{"compound": "Ag3ClI2", "space_group": "Imm2", "method": "GGA-PBEsol", "transverse sound velocity vt of the polycrystalline aggregate [km s⁻¹]": 0.956, "Debye temperature (elastic) [K]": 103.2}
{"compound": "GaAl3BAs5", "space_group": "R3m", "system": "R3m order with 21% unlike pairs", "method": "PET-MAD-S 1.6+D3(BJ) (machine-learned potential)", "transverse sound velocity vt of the polycrystalline aggregate [km s⁻¹]": 3.311, "Debye temperature (elastic) [K]": 398.2}
{"compound": "Co3Pd2", "space_group": "P4/mmm", "system": "on the lattice of Co3Ni2", "method": "r²SCAN", "transverse sound velocity vt of the polycrystalline aggregate [km s⁻¹]": 3.514, "Debye temperature (elastic) [K]": 533.4}
{"compound": "InGaAlSb3", "space_group": "Cm", "method": "GGA-PBEsol", "transverse sound velocity vt of the polycrystalline aggregate [km s⁻¹]": 2.258, "Debye temperature (elastic) [K]": 239.2}
{"compound": "zincblende titanium(IV) carbide", "space_group": "F-43m", "measured": "TiC (Fm-3m): transverse speed of sound = 6.1 km/s (ceramic, 96% dense, pulse-echo ultrasonic), Debye temperature = 940 K (from elastic constants)", "method": "r²SCAN", "transverse sound velocity vt of the polycrystalline aggregate [km s⁻¹]": 3.515, "Debye temperature (elastic) [K]": 500.0}
{"compound": "CdAuF5 (cadmium gold fluoride)", "space_group": "P-1", "method": "GGA-PBEsol", "transverse sound velocity vt of the polycrystalline aggregate [km s⁻¹]": 1.436, "Debye temperature (elastic) [K]": 186.9}
{"compound": "Mn2GeSe4", "space_group": "I-42m", "method": "r²SCAN", "remark": "doubtful: it relaxed to a cell whose proportions differ from the given one's by over 8%", "transverse sound velocity vt of the polycrystalline aggregate [km s⁻¹]": 1.729, "Debye temperature (elastic) [K]": 193.5}
{"compound": "Ti2ReIr2CoAl2", "space_group": "P-4m2", "method": "r²SCAN", "transverse sound velocity vt of the polycrystalline aggregate [km s⁻¹]": 3.163, "Debye temperature (elastic) [K]": 436.6}
{"compound": "TaCoGe", "space_group": "P-43m", "method": "MACE-MPA-0 (machine-learned potential)", "transverse sound velocity vt of the polycrystalline aggregate [km s⁻¹]": 2.246, "Debye temperature (elastic) [K]": 297.2}
{"compound": "Au5NiSb (gold nickel antimonide)", "space_group": "P4/mmm", "system": "on the lattice of Au5NiAs", "method": "r²SCAN", "remark": "doubtful", "transverse sound velocity vt of the polycrystalline aggregate [km s⁻¹]": 1.429, "Debye temperature (elastic) [K]": 184.9}
{"compound": "Ag2Zn2AlGaSe6", "space_group": "P1", "method": "r²SCAN", "transverse sound velocity vt of the polycrystalline aggregate [km s⁻¹]": 2.035, "Debye temperature (elastic) [K]": 235.5}
{"compound": "CaCrCl6 (calcium chromium chloride)", "space_group": "R-3", "method": "GGA-PBEsol", "transverse sound velocity vt of the polycrystalline aggregate [km s⁻¹]": 2.140, "Debye temperature (elastic) [K]": 249.5}
{"compound": "intermetallic ZrMnNi6", "space_group": "P4/mmm", "method": "GGA-PBEsol", "transverse sound velocity vt of the polycrystalline aggregate [km s⁻¹]": 3.185, "Debye temperature (elastic) [K]": 466.4}
{"compound": "MgCdHgTe3 (magnesium cadmium mercury telluride)", "space_group": "C2221", "method": "GGA-PBEsol", "transverse sound velocity vt of the polycrystalline aggregate [km s⁻¹]": 1.496, "Debye temperature (elastic) [K]": 154.5}
{"compound": "intermetallic Pt2PdCo3", "space_group": "P3m1", "method": "r²SCAN", "transverse sound velocity vt of the polycrystalline aggregate [km s⁻¹]": 2.446, "Debye temperature (elastic) [K]": 344.4}
{"compound": "TaCo", "space_group": "Immm", "method": "HSE", "transverse sound velocity vt of the polycrystalline aggregate [km s⁻¹]": 2.519, "Debye temperature (elastic) [K]": 349.1}